First-principles data

| formula | system | functional | remark | isotropic hyperfine parameter a(⁹³Nb) [MHz] |
|---|---|---|---|---|
| baddeleyite-type hafnium oxide | calcium atom occupying a hafnium lattice site paired with a niobium atom occupying a hafnium lattice site, charge -2, spin 1/2, about C1 symmetry, nucleus: Nb with 7 O at 1.95 to 2.27 Å, part of the defect and with the most spin | HSE | transition-metal guests' couplings missed their lab check; much of the isotropic part may be the PAW potential's error; the PAW potential put a test molecule's isotropic part far off; the orbital term is left out, and may be large | -260 |